layer of F adatoms on tetragonal MoSi2(110) with Mo/Si termination, 1.25 nm² cell | harmonic free energies on r²SCAN+rVV10//rev-vdW-DF2 (remark: not checked against measurements; rough, and ignores reactions; a lower bound, as no denser layer was counted) | θeq(200 °C, 10 Pa F2): 16.8 per nm² | θeq(300 °C, 10 Pa F2): 16.8 per nm² | θeq(400 °C, 10 Pa F2): 16.8 per nm²
layer of N adatoms on C54-TiSi2(131) with Si/Ti termination (lattice constants a < b < c), 1.11 nm² cell | harmonic free energies on optB88-vdW//rev-vdW-DF2 (remark: not checked against measurements; rough, and ignores reactions; a lower bound, as no denser layer was counted) | θeq(200 °C, 10 Pa N2): 16.3 per nm² | θeq(300 °C, 10 Pa N2): 16.3 per nm² | θeq(400 °C, 10 Pa N2): 16.3 per nm²